DFT results

We ran PBEsol+U on KFeI4 in P-4 and found that its total magnetic moment per atom is 0.00 μB per atom. We ran PBEsol+SOC on Cs2NiPdCoS4 in C2/m and found that its total magnetic moment per atom is 0.11 μB per atom. We ran DFT-PBEsol on Ti3Ta2N5 in P-6m2 and found that its total magnetic moment per atom is 0.10 μB per atom. When Ga2Fe2RhCo3 in Fmmm is calculated with DFT-PBEsol, the total magnetic moment per atom is 1.18 μB per atom. We ran PBEsol+SOC on CrW2CN2 in C2 (at 5 GPa) and found that its total magnetic moment per atom is 0.17 μB per atom. When Mn3Ni2 in P4/mmm is calculated with optB88-vdW+SOC (remark: doubtful), the total magnetic moment per atom is 1.82 μB per atom. We ran DFT-HSE06 on Pt4CrHf in Pmmm (remark: not the ground state) and found that its total magnetic moment per atom is 0.54 μB per atom. When NiN in F-43m (on the lattice of MnN) is calculated with DFT-HSE06, the total magnetic moment per atom is 0.00 μB per atom. When ScGd3N in Pm-3m is calculated with DFT-PBEsol, the total magnetic moment per atom is 4.45 μB per atom. We ran DFT (LDA) on CdMn3N in Pm-3m (at the lattice parameters of Mn3ZnN) and found that its total magnetic moment per atom is 0.58 μB per atom. When Pb2CoI6 in C2/m is calculated with DFT-HSE06, the total magnetic moment per atom is 0.33 μB per atom. We ran SOGGA on Ni4Fe in Immm and found that its total magnetic moment per atom is 1.02 μB per atom. Measurements on Ni0.8Fe0.2 (alloy, Fm-3m) find a saturation moment per atom of 1 μB.